DFT results

The etch step (*O)2SiF2 + MeOH(g) → (*O)SiF2(OCH3) + *OH (MeOH breaking the Si-O back bond; once the site has reacted with 1 HF) on α-cristobalite SiO2(101) with 4.9 single silanols per nm² (1.63 nm² cell) was studied in transition-state theory on HSE06-D3(BJ)//r²SCAN+rVV10 (remark: r2SCAN+rVV10 missed its lab check on barriers; a higher saddle may lie on the way), where its log10 of the rate of crossing the barrier in s⁻¹ (from the gas at 1 Torr, per free site, 250 °C) equals -4.1, its log10 of the rate of crossing the barrier in s⁻¹ (from the gas at 1 Torr, per free site, 600 °C) equals -2.0, its log10 of the rate constant of crossing the barrier in s⁻¹ (from the adsorbed state, 25 °C) equals -9.1, its log10 of the rate constant of crossing the barrier in s⁻¹ (from the adsorbed state, 250 °C) equals -0.3 and its log10 of the rate constant of crossing the barrier in s⁻¹ (from the adsorbed state, 600 °C) equals 4.4.
The etch step (*Si)SiCl3 + Cl(g) → *Si• + SiCl4(g) (Cl• breaking the last Si-Si back bond; once the site has reacted with 2 Cl2; Ge in place of one of the site's Si neighbours) on Si(100) 2×1 with both atoms of every dimer bearing one Cl (surface area of 1.18 nm² per cell) was studied in transition-state theory on HSE06-D3(BJ)//r²SCAN+rVV10 with a CCSD(T) cluster correction (remark: this method missed its lab check on barriers; a lower path may exist; includes the strain of a crowded layer; semilocal DFT tends to lower or remove radicals' barriers; without the halogen atom's spin-orbit coupling), where its log10 of the rate of crossing the barrier in s⁻¹ (from the gas at 1 Torr, per free site, 25 °C) equals -4.4, its log10 of the rate of crossing the barrier in s⁻¹ (from the gas at 1 Torr, per free site, 250 °C) equals -0.6 and its log10 of the rate of crossing the barrier in s⁻¹ (from the gas at 1 Torr, per free site, 600 °C) equals 1.5.
Within transition-state theory on HSE06-D3(BJ)//r²SCAN+rVV10, the etch step (*Si)SiCl3 + Cl(g) → *Si• + SiCl4(g) (Cl• breaking the last Si-Si back bond; once the site has reacted with 2 Cl2) on Si0.5Ge0.5(100)-(2×1) slab with every dimer atom bonded to a single Cl (surface area of 1.22 nm² per cell) (remark: this method missed its lab check on barriers; includes the strain of a crowded layer; one random arrangement of the alloy; semilocal DFT tends to lower or remove radicals' barriers; without the halogen atom's spin-orbit coupling) is found to have a log10 of the rate of crossing the barrier in s⁻¹ (from the gas at 1 Torr, per free site, 25 °C) of -1.1, a log10 of the rate of crossing the barrier in s⁻¹ (from the gas at 1 Torr, per free site, 250 °C) of 1.2 and a log10 of the rate of crossing the barrier in s⁻¹ (from the gas at 1 Torr, per free site, 600 °C) of 2.4.